Simulation summary

Ni(CH2CHCH) adsorbed on NiSi(111) exposing both Ni and Si atoms / rev-vdW-DF2 / smallest bond length between Ni of the adsorbate and Si of the surface 2.22 Å / d_min(Ni_ads-Ni_surf) 2.54 Å / smallest bond length between C of the adsorbate and Si of the surface 1.87 Å / longest nickel-carbon bond length in the adsorbate 2.25 Å / longest carbon-hydrogen bond length in the adsorbate 1.11 Å / length of the longest C-C bond within the adsorbed species 1.51 Å
NiF adspecies on the Si termination of NiSi2(111) / rev-vdW-DF2 / smallest bond length between Ni of the adsorbate and Si of the surface 2.28 Å / d_min(Ni_ads-Ni_surf) 2.64 Å / Ni–F bond length in the adsorbate 1.82 Å
Ni(Me-amd)2 adsorbed on Ni-terminated δ-Ni2Si(100) (axes b < a < c) precovered with 6.4 CH3 per nm², 1.57 nm² cell, Me-amd: N,N'-dimethylacetamidinate / rev-vdW-DF2 (remark: the surface itself rearranges; the layer rearranges into a higher form than its reference, and a lower one may exist) / smallest bond length between Ni of the adsorbate and Si of the surface 2.27 Å / d_min(Ni_ads-Ni_surf) 2.37 Å / smallest bond length between N of the adsorbate and Ni of the surface 1.95 Å / longest nickel-nitrogen bond length in the adsorbate 1.98 Å / longest carbon-nitrogen bond length in the adsorbate 1.46 Å / adsorbate C–C bond length 1.51 Å